clean Mo(100) surface after uptake of 10.1 Br atoms/nm², simulation cell with a 0.79 nm² cross-section parallel to the surface
functional: r²SCAN+rVV10
remark: from a provisional projection; r2SCAN+rVV10's magnetism here may be an artefact
Br-Mo ICOHP (avg.), added Br attached to 2 Mo: -2.47 eV
mean Br-Mo bond order (ICOBI) for added Br bonded to 2 Mo: 0.41